Calculated properties

| formula | symmetry | system | theory | remark | result |
|---|---|---|---|---|---|
| Pt2Pd8Sn | P-1 | neutral Pd vacancy (site 1 of 4), 33-atom cell | r²SCAN | - | DOS within ~0.4 eV of E_F 1.065 states/eV per atom |
| Sr2Cu3Al6 | - | thin film exposing the (10-10) face, approximately 13 Å thick, indexed in the unit cell of the ordered structure | MGGAC | - | DOS within ~0.2 eV of E_F 0.304 states/eV per atom |
| LuCu2Si2(100) slab | I4/mmm | 3.9 Å thick film | SevenNet-l3i5 (machine-learned potential) | - | surface formation energy 1.51 J/m^2 |
| MgCd2ZnS4(11-20) slab | R3m | 10.0 Å thick film | GAM | - | E_vac − E_CBM 3.79 eV |
| Pt3Al | Pm-3m | - | EAM (force field) | - | arithmetic mean of the Voigt and Reuss shear moduli 60.83 GPa; Young's modulus E in the Hill approximation 168.6 GPa; elastic tensor component C11 304.4 GPa; elastic tensor component C12 215.6 GPa; elastic tensor component C44 75.14 GPa; isotropic Poisson ratio (VRH) 0.385 |
| Ti8V4Pd3Au | Cm | - | r²SCAN | - | average distance from Au to its 12 nearest neighbors 2.789 Å; average distance from Pd to its 12 nearest neighbors 2.767 Å |
| MnFe3Ni8 | Fmmm | - | r²SCAN | - | a 5.067 Å; unit-cell parameter b 6.927 Å; c lattice constant 15.24 Å; mass per unit volume 8.592 g/cc; average nearest-neighbor distance ⟨d_NN⟩ 2.465 Å; average distance from Mn to its 12 nearest neighbors 2.537 Å |
| LaFI2 | P6_3/mmc | 2D sheet, thickness 1 layer | BLYP+D3(BJ) | - | calculated bandgap energy 2.51 eV |
| Mo2NbVSe8 | Pmm2 | - | rVV10 | - | energy relative to the composition-weighted average of MoVSe4 and MoNbSe4 in their Pmma forms 1.676 meV/atom; isotropic Poisson ratio (VRH) 0.277 |
| Zn2WO4(001) slab | C2/c | 6.5 Å thick film | HISS | doubtful: the cells may differ in a second way, such as a distortion that only some of them made, so their differences needn't come from the stated change | E_vac − E_CBM 3.03 eV |
| Sc10Ga3Bi3 | P-62m | neutral antisite Sc on the Bi sublattice (Sc(Bi)), 32 atoms per supercell, pure elements as reference | PBEsol | - | ΔE_f 2.99 eV |
| Pt2Ni3Al5 | P4/mmm | - | r²SCAN | - | a 2.950 Å; c lattice constant 14.72 Å |
| Sr4SnO6 | R-3c | Bi substituting for Sn, 1 in 4 | r2SCAN+rVV10 | - | calculated HOMO-LUMO gap 0.456 eV |
| TaNiSi | P-62m | - | r²SCAN | - | DOS within ~0.2 eV of E_F 0.692 states/eV per atom |
| A15 Mo3Ge | Pm-3n | Nb substituting for Mo, 1 in 24 | r²SCAN | - | a 4.941 Å; average distance from the dopant site to its 14 nearest neighbors 2.880 Å; lattice volume change on a per-atom basis 0.429 % |
| SrZn2Ge2(100) slab | P4/nmm | 6.5 Å thick film | LDA | - | electron work function 4.19 eV |
| In2TeS4 | C2/m | - | r2SCAN+D4 | doubtful: it includes the strain energy of another functional's geometry | formation energy from the elements -0.51 eV per atom |
| La2Ir | - | (10-10) film, about 11 Å thick, with Ce for the outermost La | LDA | - | DOS within ~0.2 eV of E_F 3.183 states/eV per atom; spin polarization near E_F 65.74 %; maximum site-projected spin moment 0.796 μ_B |
| Mg2RhBiO6 | R3 | Co-for-Rh substitution (Co(Rh)), 1 out of 4 | r²SCAN | - | energy of substitution -0.34 eV |
| YRuSn3(100) slab | I4mm | 4.7 Å thick film | r²SCAN | doubtful: the cells may differ in a second way, such as a distortion that only some of them made, so their differences needn't come from the stated change | electron work function 4.25 eV |
| MoSi2-type Ti2Pd | I4/mmm | Re substituting for Ti, 1 in 18 | PET-MAD-S 1.6 (machine-learned potential) | - | energy of substitution 0.78 eV |
| scandium monotelluride | P6_3/mmc | Br-for-Te substitution (Br(Te)) (site 2 of 2), 1 out of 16 | PBEsol+SOC | - | energy of substitution 0.69 eV |
| Ta2W | - | (110) film, about 9 Å thick ({611} on the underlying cubic axes), with Mo for the outermost W | WC | - | DOS within ~0.2 eV of E_F 1.038 states/eV per atom |
| NbVF6 | Fm-3m | neutral F interstitial, 32-atom cell | r2SCAN-L | not the ground state | DOS within ~0.4 eV of E_F 0.567 states/eV per atom; spin polarization near E_F -32.46 %; total magnetic moment per cell 9 μ_B; maximum site-projected spin moment 2.523 μ_B |